First-principles data

4H-SiC (space group P63mc), Si on C's site next to interstitial F, on the quasi-cubic site of C, net spin 1 μB at charge +2 and 0 μB at charge +1, in a metastable form at charge +1 by HISS (remark: one charge is never the lowest (negative U); such values missed their lab check) → photon energy of vertical emission on electron capture at charge +2, if radiative 2.30 eV, vertical photoionisation energy for hole release from charge state +2 1.39 eV